Simulation summary

crystal  case  theory  remark  ⁷¹Ga C_Q [MHz]
amorphous InGaZnO4 (cooled at 3 K/ps)  Ga atom (bonded to 5 O; 2.52 Å from the defect) at interstitial H (charge +1; as a hydroxyl; nearest metals Ga at 2.5 Å, Zn at 2.7 Å, Zn at 2.7 Å, In at 2.8 Å and Zn at 2.8 Å)  HSE06 on r2SCAN geometries  such values missed their lab check; a learned potential made the glass  27.0